TaCu<sub>2</sub>Al (#123) was studied in optB88-vdW (remark: doubtful: it includes the strain energy of another functional's geometry), where its heat of formation equals -0.1 eV/atom.
A neutral Cu vacancy (5-fold site) in Ba2MgCu3As4 (P-4m2) (30-atom cell) was studied in DFT (PBEsol), where its DOS near E<sub>F</sub> (about ±0.4 eV) equals 0.278 states/eV per atom.
ordered Zr<sub>0.6</sub>Ti<sub>0.4</sub>S<sub>2</sub> (#12) was studied in rVV10, where its hole eff. mass (directional harmonic avg.) equals 0.669 m0.
Sc<sub>4</sub>Ru<sub>2</sub>PdGa (#166) was studied in HSEsol, where its calculated E<sub>g</sub> equals 0.0 eV.
Within MACE-MPA-0 (machine-learned potential), ordered Zr<sub>0.5</sub>Ti<sub>1.5</sub>Ta<sub>3</sub>Si<sub>4</sub> (#1) is found to have an aggregate shear-wave velocity V<sub>S</sub> of 3.313 km s⁻¹ and an elastic-constant Debye temperature T<sub>D</sub> of 435.4 K.
Sc<sub>5</sub>HfN<sub>6</sub> (#12) was studied in HISS, where its DOS near E<sub>F</sub> (about ±0.4 eV) equals 0.104 states/eV per atom.
Within r2SCAN+D3(BJ)-ATM, S substituting for N (site 1 of 4) in Hf4ZrCN4 (I4mm) (1 in 20) is found to have a DOS near E<sub>F</sub> (about ±0.4 eV) of 0.260 states/eV per atom.
A neutral Zr-on-Cu antisite in Zr2CuP (Amm2) (28-atom cell, from the pure elements) was studied in DFT (r2SCAN), where its energy of formation equals 2.2 eV.